Calculated properties

crystal & space group & system & theory & remark & first (lowest) phonon-scattering resonance frequency, from phase shifts, whether sharp or broad [THz] \\
\hline
3C-CSi & F-43m, cubic & rhodium atom occupying a silicon lattice site (Rh$_{Si}$), q = +1 & HSE06 (partly with r2SCAN force constants) + T-matrix & not checked against measurements; the defect's scattering is probably a little low; a charged defect's resonance can depend on the cell's size; from a small supercell, whose images affect the defect strongly & 4.7 \\
monoclinic Ga$_{2}$O$_{3}$ & - & oxygen vacancies, 3-fold O site with 2 tetrahedral Ga neighbors, q = +2 & PBEsol (partly with r2SCAN force constants) + T-matrix & not checked against measurements; the defect's scattering is probably a little low; a charged defect's resonance can depend on the cell's size; a lower structure may have been missed; this charge state may not be the stable one & 2.1 \\